a 2-QL In2S3 film (α-In2Se3 prototype) with AcBbA–BcCaB stacking and a tetrahedral–tetrahedral interface (stacking order: bottom → top, anions: uppercase, applied field: D/ε0 out of plane, positive direction: up, geometry: fixed, step: top vacuum − bottom vacuum, bare field drop: excluded) was studied in DFT (LDA) (remark: not checked against measurements), where its Δφ (D/ε_0 = -2 V/nm) equals -3121.5 mV, its Δφ (D/ε_0 = -1 V/nm) equals -1555.8 mV, its Δφ (D/ε_0 = -0.4 V/nm) equals -616.7 mV, its Δφ (D/ε_0 = 0 V/nm) equals 9.2 mV, its Δφ (D/ε_0 = 0.4 V/nm) equals 635.2 mV and its Δφ (D/ε_0 = 1 V/nm) equals 1574.3 mV. a pair of parallel-oriented WSi2N4 septuple layers stacked AbBcBbA BcCaCcB from bottom to top (stacking order: bottom → top, anions: uppercase, applied field: D/ε0 out of plane, positive direction: up, geometry: fixed, step: top vacuum − bottom vacuum, bare field drop: excluded) was studied in HSE06 on r2SCAN+rVV10 geometries (remark: not checked against measurements), where its Δφ (D/ε_0 = -2 V/nm) equals -2899.5 mV, its Δφ (D/ε_0 = 0 V/nm) equals 129.3 mV and its Δφ (D/ε_0 = 2 V/nm) equals 3158.7 mV.